Computed values

formula	symmetry	theory	remark	highest optical phonon frequency at Γ [cm^-1]
Lu2GaScSe6	P-6m2	LDA	without LO-TO splitting	324